At the HSE06 hybrid DFT level, In$_{17}$GaMo$_{3}$O$_{36}$ (P1) shows a cell volume per atom of 12.2 A^3/atom.
At the r2SCAN meta-GGA level, SrCa3O4 (Pm-3m) shows a cell volume per atom of 14.7 A^3/atom.
At the r²SCAN+rVV10 level, TmNi3As2 (Pmmn) shows a cell volume per atom of 14.3 A^3/atom.
According to r2SCAN meta-GGA, Cu$_{3}$FeSe$_{4}$ (P$\bar{4}$3m) has a cell volume per atom of 21.1 A^3/atom.
According to r2SCAN meta-GGA, ScHf$_{6}$N (C2/c) has a cell volume per atom of 20.1 A^3/atom.
At the OFR2 level, ZrMoN (P4/nmm) shows a cell volume per atom of 13.3 A^3/atom.
At the r2SCAN meta-GGA level, RuIr$_{7}$ (Fm$\bar{3}$m) shows a cell volume per atom of 14.1 A^3/atom.
At the r²SCAN+rVV10 level, KIn2Sb2 (P63/mmc) shows a cell volume per atom of 35.3 A^3/atom.